First-principles data

Task: estimate the DFT-PBE result for Hf1 Si4 Ti3 in Pmmm (+3% biaxial strain in the (010) plane) (remark: doubtful: the k-mesh, or the interpolation on it, may be too coarse).
Answer: density of electronic states g(E) within roughly 0.2 eV on either side of the Fermi level 0.534 states/eV per atom

Q: What does DFT (LDA) give for Al1 Cu1 Pt2 in P4/mmm (+3% uniaxial strain along [110])?
A: The density of electronic states g(E) within roughly 0.2 eV on either side of the Fermi level is 0.172 states/eV per atom, the average Fermi velocity is 6.447 10⁵ m/s, the strain energy is 8.388 meV/atom and the longitudinal stress in uniaxial tension (+) or compression (−) is 6.586 GPa.